First-principles data

compound; symmetry; system; method; remark; result
α-cristobalite SiO2(101) with 4.9 single silanols per nm²; -; "reaction O-H* + O-ZrCl3* → (O)2ZrCl2* + HCl (later ligand exchange; following O-H* + ZrCl4 → O-ZrCl3* + HCl; the grafted Zr is bonded to one O and one OH of the surface), 1.63 nm² cell"; transition-state theory on rev-vdW-DF2//r2SCAN+rVV10; "r2SCAN+rVV10 missed its lab check on barriers; the products lie above the transition state"; "log10 k (k in s⁻¹) at 100 °C 6.5; log10 k (k in s⁻¹) at 200 °C 7.9; log10 k (k in s⁻¹) at 300 °C 8.8; log10 k (k in s⁻¹) at 400 °C 9.4"
amorphous In-Ga-Zn-O (In:Ga:Zn = 3:1:1); -; "In atom (bonded to 5 O; 3.74 Å from the defect) at an O vacancy with one H 3.9 Å away (charge -1; as H on metal; the missing O was bonded to 2 In and 1 Zn; the metals nearest to the vacant site are Ga at 1.1 Å, Zn at 1.8 Å, Zn at 2.0 Å, In at 3.3 Å and Zn at 3.4 Å)"; r²SCAN; "such values missed their lab check, which had only other elements; a learned potential made the glass; it may ionize in a larger cell; metals trap two of the electrons, and in HSE06 such forms are almost never as stable as charge +1"; "¹¹⁵In C_Q 307 MHz; electric field gradient asymmetry parameter 0.54"
amorphous In-Zn oxide (In:Zn = 2:1); -; "In atom (bonded to 6 O; 3.57 Å from the defect) at interstitial H (charge +1; as a hydroxyl; nearest metals In at 2.6 Å, In at 2.7 Å, In at 2.7 Å, Zn at 2.8 Å and In at 2.9 Å)"; HSE06 on r2SCAN geometries; "such values missed their lab check, which had only other elements; a learned potential made the glass; includes a lasting rearrangement of the glass"; ¹¹⁵In C_Q -153 MHz
W substituting for Al at the coincidence interface of NiAl(110) with O-terminated α-quartz SiO2(0001); -; substituting on the most open Al site, one solute atom per 1.74 nm², matched at 15:8 surface cells, rotated by 30°, SiO2 strained by 2.9% and 0.8%; r²SCAN; "not checked against measurements; an idealized interface, with no sites tried inside the SiO2; the partner has distorted"; E_seg vs. substitutional solute in bulk NiAl (E_seg < 0: segregation favored) 0.14 eV
AlN(10-10), with one NH2 on each top Al and one H on each top N; -; band of the antisymmetric Al-N stretch of NH bonded to three Al (one mode per cell) at the reacting site after the step N-H* + Hf(NEtMe)4 → N-Hf(NEtMe)3* + HNEtMe, 0.9 nm² cell; r2SCAN+rVV10; "noisy force constants; the product may have lower forms"; "Cartesian spring constant between the bonded atoms along the internuclear axis 9.5 eV/Å²; relative weight of the specified vibration in the band 74 %"
Sn-doped AlP (F-43m, 3.8×10²⁰ cm⁻³, 1.56% of Al sites substituted); -; neutral dopants arranged periodically, fixed undoped r2SCAN cell, without spin-orbit interaction; TASK on r2SCAN geometries; the same calculation in HSE06 missed its lab check; "EF − EV 2.691 eV; m*_opt (electrons) 0.397 m₀; Drude plasma frequency 1.15 eV"
prereaction complex for gas-phase formation of Hf(CH3S)I3 and HI from HfI4 and CH3SH by protonolysis; -; calculated as a singlet; ωB97X-D3(BJ); -; "entropy minus the summed entropies of the isolated reactants, all at 1 bar and 298 K -147.0 J/(mol K); net charge of the first reactant fragment from Hirshfeld population analysis -0.21 e"
In-As bond breaking by acid hydrolysis (H3O⁺, aqueous) in the InCl2(H2O)-AsH2 cluster model of InAs; -; 3 additional explicit water molecules, 1 M etchant, hydrolysis; ωB97M-V/C-PCM//B3LYP-D4; "this method missed its lab check; includes the metal's uptake of water; the metal may hold too few waters"; free energy of the first TS referenced to the isolated reactants, 2 H transferred, T = 25 °C 78.1 kJ/mol
W(NtBu)2(NMe2)2 adsorbed on bare MgO(100); -; molecular adsorption, coverage 0.57 nm⁻²; ωB97M-V//r2SCAN+rVV10; not checked against measurements; E_slab+ads − E_slab − E_ads,free -1.93 eV
AbbA BccB-to-AbbA CaaC sliding transition of a parallel GaSe-type AlTe bilayer; -; bottom-up stacking notation, uppercase anions; rev-vdW-DF2; "not checked against measurements; sensitive to the choice of valence shells"; "interlayer BE 15.66 meV/Å²; energy barrier for interlayer sliding 18.56 meV per unit cell; areal sliding energy barrier 1.283 meV/Å²; interlayer shear strength 275 MPa"
amorphous Ga-Zn oxide (Ga:Zn = 2:1); -; Ga atom (bonded to 4 O at 1.82 to 1.91 Å) (the higher in coupling of 2 such), defect-free, quenched sample 8; LAK on r2SCAN geometries; "such values missed their lab check; a learned potential made the glass"; nuclear quadrupole coupling constant C_Q of ⁷¹Ga 18.7 MHz
hafnium oxide HfO2; Pca21; point defect Sc(Hf), charge 0, spin 1/2, about C1 symmetry, nucleus: O with 3 Hf at 2.04 to 2.16 Å, 2.74 Å from the atom with the most spin; HSE06; "a lower, rearranged state exists; the electron may be partly the host's own"; "isotropic part of the ¹⁷O hyperfine tensor -5.29 MHz; ¹⁷O dipolar hyperfine coupling T (A∥ = a_iso + 2T) -4.77 MHz; ¹⁷O CQ 2.38 MHz; asymmetry parameter η 0.68; net unpaired spin inside the atomic Voronoi polyhedron 0.025 electrons; spin-up minus spin-down s occupation in the atom's PAW sphere 0.001 electrons"